Calculated properties

formula	symmetry	system	theory	remark	specific surface energy [J/m2]
Ag8In3	C2/m	(110) surface, 7.4 Å film	PET-MAD-S 1.6 (machine-learned potential)	-	0.83
RbCdIrCl6	No. 149	(11-20) face, 13.0 Å film	LDA	doubtful: it includes the strain energy of another functional's geometry	0.50
Sc3AgIn2	P4/mmm	(110) surface, 7.1 Å film	r2SCAN	-	1.13
Nb2Au3	No. 139	(110) face, 6.1 Å film	HSEsol	doubtful: it includes the strain energy of another functional's geometry	1.96
Ba3CaMg	No. 63	(001) face, 12.5 Å film	HSE06	doubtful: it includes the strain energy of another functional's geometry	0.33
CoPSe	No. 61	(001) face, 5.5 Å film	WC	doubtful: it includes the strain energy of another functional's geometry	0.73
CaBi2O4	No. 12	(001) face, 18.3 Å film	HSE03	doubtful: it includes the strain energy of another functional's geometry	0.19
AgInSe2	No. 160	(11-20) face, 4.3 Å film	r2SCAN+D3(BJ)	-	0.31
Sc5SiSe4	I4/m	(100) surface, 12.8 Å film	HSE06	doubtful: it includes the strain energy of another functional's geometry	0.93
PtCu4Ga	No. 164	(11-20) face, 6.2 Å film	optB88-vdW	doubtful: it includes the strain energy of another functional's geometry	1.51
BaCrO4	Cmcm	(001) surface, 15.9 Å film	r2SCAN	-	0.26
Au8In2Ge	No. 71	(001) face, 5.9 Å film	PET-MAD-S 1.6 (machine-learned potential)	-	0.88
Ti3Ni5	P4/mmm	(110) surface, 8.7 Å film	r2SCAN+rVV10	-	2.27
U2Pd2In	No. 127	(100) face, 3.7 Å film	PET-OMat-S (machine-learned potential)	-	1.20
SrRh2As2	No. 139	(100) face, 6.0 Å film	LDA	doubtful: it includes the strain energy of another functional's geometry	1.30
inverse trirutile WV2O6	-	(100) face, 4.6 Å film	MACE-MPA-0 (machine-learned potential)	-	1.10